DFT results

(001)-oriented Si slab with an extra 1 O, 1 Si and 1 H in arrangement 53465f by PBEsol -> energy from the start -0.33 eV